Simulation summary

YThSb2 (I4_1/amd, #141), spin-orbit: if heavy by the Boltzmann equation for a metal (r2SCAN, scaled by Ziman's formula, with PBEsol's spin-orbit correction) => r2SCAN Ziman electron-phonon resistivity at 77 K, SOC-corrected where applicable 4.03 uOhm cm
Tl4TiSnO6 (P2_1/m, #11) by r2SCAN+U => ρ_calc 7.31 g/cm³
RbBa2GaSe4 (Pnma), temperature: 300 by DFT (r2SCAN) => largest eigenvalue of κ_lat (r2SCAN, phonon BTE, T = 300 K) 0.47 W/(m·K), κL (avg., isotopically pure, 300 K, r2SCAN-BTE) 0.44 W/(m·K), four-phonon scattering rate of heat-carrying phonons normalized to their total rate at 300 K (Boltzmann equation, r2SCAN functional) 12.8 %, κ-weighted median phonon MFP (r2SCAN, BTE, 300 K) 5.9 nm, BTE-calculated LTC along the a axis at 300 K using r2SCAN 0.47 W/(m·K), BTE-calculated b-direction phonon thermal conductivity κph at 300 K in r2SCAN 0.43 W/(m·K)
chromium dioxide (Pbcn, #60) by r2SCAN+rVV10 (remark: only rough, in a semimetal) => intermediate-to-maximum principal plasma frequency ratio 0.91